{"formula": "InAl2Sn", "sg": "Fm-3m", "xc": "r2SCAN meta-GGA", "Drude plasma energy (mean over directions) [eV]": 12.14, "resistivity times mean free path, ρλ (mean over directions) [10⁻¹⁶ Ω m²]": 5.542}
{"formula": "Ag3Al", "sg": "R-3m", "xc": "r2SCAN meta-GGA", "Drude plasma energy (mean over directions) [eV]": 7.274, "Drude plasma energy (in the basal plane) [eV]": 7.253, "Drude plasma energy (along c) [eV]": 7.316, "resistivity times mean free path, ρλ (mean over directions) [10⁻¹⁶ Ω m²]": 10.91, "resistivity times mean free path, ρλ (in the basal plane) [10⁻¹⁶ Ω m²]": 10.32, "resistivity times mean free path, ρλ (along c) [10⁻¹⁶ Ω m²]": 12.31}
{"formula": "tetragonal PtSrBa", "sg": "I4mm", "case": "in the BaSrCu lattice", "xc": "r2SCAN meta-GGA", "remark": "doubtful: two programs disagree under PBEsol", "Drude plasma energy (mean over directions) [eV]": 2.180, "Drude plasma energy (in the basal plane) [eV]": 2.039, "resistivity times mean free path, ρλ (mean over directions) [10⁻¹⁶ Ω m²]": 41.54, "resistivity times mean free path, ρλ (in the basal plane) [10⁻¹⁶ Ω m²]": 41.65, "resistivity times mean free path, ρλ (along c) [10⁻¹⁶ Ω m²]": 41.32}
{"formula": "tetragonal InAuNi2", "sg": "P4/mmm", "xc": "r2SCAN meta-GGA", "Drude plasma energy (mean over directions) [eV]": 3.556, "Drude plasma energy (in the basal plane) [eV]": 3.174, "Drude plasma energy (along c) [eV]": 4.217, "resistivity times mean free path, ρλ (mean over directions) [10⁻¹⁶ Ω m²]": 22.51, "resistivity times mean free path, ρλ (in the basal plane) [10⁻¹⁶ Ω m²]": 26.51, "resistivity times mean free path, ρλ (along c) [10⁻¹⁶ Ω m²]": 17.30}
{"formula": "orthorhombic Al2MgBaSi", "sg": "Imm2", "xc": "r2SCAN meta-GGA", "remark": "doubtful", "Drude plasma energy (mean over directions) [eV]": 2.376, "resistivity times mean free path, ρλ (mean over directions) [10⁻¹⁶ Ω m²]": 46.12}
{"formula": "trigonal Mo4TiNb", "sg": "P3m1", "xc": "r2SCAN meta-GGA", "Drude plasma energy (mean over directions) [eV]": 6.132, "Drude plasma energy (in the basal plane) [eV]": 6.300, "Drude plasma energy (along c) [eV]": 5.780, "resistivity times mean free path, ρλ (mean over directions) [10⁻¹⁶ Ω m²]": 8.632, "resistivity times mean free path, ρλ (in the basal plane) [10⁻¹⁶ Ω m²]": 8.111, "resistivity times mean free path, ρλ (along c) [10⁻¹⁶ Ω m²]": 9.906}
{"formula": "orthorhombic Ga2Zr3Nb", "sg": "Fmm2", "xc": "r2SCAN meta-GGA", "Drude plasma energy (mean over directions) [eV]": 3.515, "resistivity times mean free path, ρλ (mean over directions) [10⁻¹⁶ Ω m²]": 14.65}
{"formula": "hexagonal Zn5Si", "sg": "P-62m", "case": "in the Cu5Si lattice", "xc": "DFT (PBEsol)", "Drude plasma energy (mean over directions) [eV]": 9.767, "Drude plasma energy (in the basal plane) [eV]": 9.464, "Drude plasma energy (along c) [eV]": 10.35, "resistivity times mean free path, ρλ (mean over directions) [10⁻¹⁶ Ω m²]": 6.374, "resistivity times mean free path, ρλ (in the basal plane) [10⁻¹⁶ Ω m²]": 6.676, "resistivity times mean free path, ρλ (along c) [10⁻¹⁶ Ω m²]": 5.846}
{"formula": "cubic TaHf3N", "sg": "Pm-3m", "xc": "DFT (PBEsol)", "Drude plasma energy (mean over directions) [eV]": 4.726, "resistivity times mean free path, ρλ (mean over directions) [10⁻¹⁶ Ω m²]": 11.52, "Poisson's ratio (Hill average)": 0.259, "longitudinal speed of sound in a polycrystal [km/s]": 4.745, "transverse speed of sound in a polycrystal [km/s]": 2.705, "elastic Debye temperature [K]": 347.5}
{"formula": "tetragonal ZnCaGe", "sg": "P4/nmm", "case": "in the CaZnSn lattice", "xc": "r2SCAN meta-GGA", "remark": "doubtful", "Drude plasma energy (mean over directions) [eV]": 2.045, "Drude plasma energy (in the basal plane) [eV]": 2.456, "Drude plasma energy (along c) [eV]": 0.688, "resistivity times mean free path, ρλ (along c) [10⁻¹⁶ Ω m²]": 481.1}
{"formula": "orthorhombic Al2Ta", "sg": "Cmcm", "xc": "r2SCAN meta-GGA", "remark": "doubtful", "Drude plasma energy (mean over directions) [eV]": 4.448, "resistivity times mean free path, ρλ (mean over directions) [10⁻¹⁶ Ω m²]": 17.34}
{"formula": "cubic Cu4ZnRh", "sg": "F-43m", "xc": "DFT (PBEsol)", "Drude plasma energy (mean over directions) [eV]": 4.913, "resistivity times mean free path, ρλ (mean over directions) [10⁻¹⁶ Ω m²]": 10.64, "Poisson's ratio (Hill average)": 0.351, "longitudinal speed of sound in a polycrystal [km/s]": 5.070, "transverse speed of sound in a polycrystal [km/s]": 2.430, "elastic Debye temperature [K]": 352.9}